Calculated properties

Compound & Symmetry & Case & Functional & Result \\
\hline
Cu1 Ta1 Zn2 & P4/mmm & - & r2SCAN & basal-plane ρλ 8.793 10⁻¹⁶ Ω m²; product of resistivity and electron mean free path along the c direction 15.74 10⁻¹⁶ Ω m² \\
Ta2TiNi & P4mm & on the lattice of Zr2TiNi & r2SCAN & basal-plane ρλ 10.52 10⁻¹⁶ Ω m²; product of resistivity and electron mean free path along the c direction 21.58 10⁻¹⁶ Ω m² \\
Ag1 Cu1 & P6_3/mmc & lattice fixed to that of SnCu & PBEsol & basal-plane ρλ 14.25 10⁻¹⁶ Ω m²; product of resistivity and electron mean free path along the c direction 10.23 10⁻¹⁶ Ω m² \\
Au2 Ru1 Y3 & P4/mmm & - & PBEsol & basal-plane ρλ 12.90 10⁻¹⁶ Ω m²; product of resistivity and electron mean free path along the c direction 12.59 10⁻¹⁶ Ω m²; isotropic Poisson ratio (VRH) 0.334; longitudinal sound speed in the polycrystalline material 3.983 km s⁻¹; polycrystalline shear wave velocity 1.989 km s⁻¹; Debye temperature from elastic wave velocities 240.2 K \\
Al1 La2 Te1 & P4/mmm & lattice fixed to that of La2GaTe & r2SCAN & basal-plane ρλ 24.94 10⁻¹⁶ Ω m²; product of resistivity and electron mean free path along the c direction 17.41 10⁻¹⁶ Ω m² \\
Cu1 Ga1 Pt2 & P4/mmm & lattice fixed to that of Pt2CuAl & PBEsol & basal-plane ρλ 24.32 10⁻¹⁶ Ω m²; product of resistivity and electron mean free path along the c direction 16.96 10⁻¹⁶ Ω m² \\
Au1 N1 Ni2 Zn1 & P4/mmm & lattice fixed to that of MgNi2AuN & PBEsol & basal-plane ρλ 13.82 10⁻¹⁶ Ω m²; product of resistivity and electron mean free path along the c direction 10.38 10⁻¹⁶ Ω m² \\
Sr2RhZn & R3m & - & PBEsol & basal-plane ρλ 15.80 10⁻¹⁶ Ω m²; product of resistivity and electron mean free path along the c direction 18.14 10⁻¹⁶ Ω m²; isotropic Poisson ratio (VRH) 0.326; longitudinal sound speed in the polycrystalline material 2.954 km s⁻¹; polycrystalline shear wave velocity 1.501 km s⁻¹; Debye temperature from elastic wave velocities 158.9 K \\